First-principles data

ordered Zr₀.₂₅Ti₀.₇₅Te₂, neutral Vac_Ti defect in a sheet, supercell of 36 atoms by r²SCAN (remark: doubtful) => work function 5.42 eV
CuGaOS [P21/c], (001) surface, 8.8 Å film by PET-OMat-S (machine-learned potential) => surface energy 0.57 J/m2
Cd2Hg5Te7 [I-4m2] by LC-ωPBE => theoretical widest gap near the Fermi level 4.315 eV, theoretical gap between filled and empty levels 4.315 eV
Hf₂Ge (hafnium germanide) [#140], Nb_Hf defect, 1/16 substitution by rev-vdW-DF2 (remark: doubtful: it includes the strain energy of another functional's geometry) => substitution energy 0.49 eV
Zr2N [I41/amd], (110) surface, 7.9 Å film by GGA-PBEsol => work function 3.25 eV
Pd4Ag3, (101) film, about 8 Å thick ({771} on the underlying cubic axes), with Au for the outermost Ag by HSE => density of states within about 0.2 eV of the Fermi level 0.405 states/eV per atom
AlCo₄Si₃Ge₄ [#121] by r²SCAN => volume 13.7 Å³/atom
Lu₄Sc₂IrO₁₂ (lutetium scandium iridium oxide) [#1] by GGA-PBEsol => bulk modulus 160 GPa